DFT results

- brookite (TiO2)_8 containing 3 substitutional Ce at Ti positions, one quasi-random cell, stress-free: HSE06 on r2SCAN+rVV10 geometries (remark: the same calculation in r2SCAN+rVV10 missed its lab check; the brookite cell is partly reconstructed; these methods wrongly put other TiO2 phases below rutile; the brookite cell's phonons weren't tested) ΔE vs. rutile -155.1 meV per formula unit
- gas-phase MoF6 + Zn(C2H5)2 ligand-exchange product complex before dissociation into Mo(C2H5)F5 and Zn(C2H5)F, singlet: r2SCAN-D4//ωB97X-D3(BJ) (remark: not checked against measurements) enthalpy relative to the separated reactants at 298 K -100.1 kJ mol⁻¹
- pristine Ru(0001), reaction HfCp(NMe2)3 → C11H22HfN3* + H* (by C-H scission; HfCp(NMe2)3 = (cyclopentadienyl)tris(dimethylamido)hafnium) at a full inhibitor layer of trimethylamine (bound by NMe3 → C3H8N* + ½ H2; 3.2 per nm²), 1.57 nm² cell, gas at 10 Pa: transition-state theory on optB88-vdW//r2SCAN+rVV10 (remark: not checked against measurements; an unconfirmed saddle; the inhibitors move aside, over an unknown barrier; with estimated vibrations) Arrhenius E_a of the reaction from the adsorbed state at 250 °C 1.27 eV, log10 of the rate constant from the adsorbed state in s⁻¹ at 250 °C -3.9, log10 of the backward rate constant (s⁻¹) at 250 °C 8.5, log10 of the reactive sticking coefficient at 250 °C -14.6
- zinc oxide, V_{O} defect, charge +2: r2SCAN meta-GGA (remark: such values missed their lab check) initial-state ΔE_B(O 1s) w.r.t. perfect crystal (avg. of 3 atoms at r = 3.2 Å from defect center, lower-valued of 2 site types at this r) 0.96 eV, mean O 1s BE shift vs. defect-free bulk in the initial-state approximation (5 atoms 3.2 Å from the defect centre, higher-valued of 2 groups at this distance) 1.02 eV, initial-state O 1s core-level binding-energy shift relative to the perfect crystal, averaged over 3 atoms 3.3 Å from the defect center 1.00 eV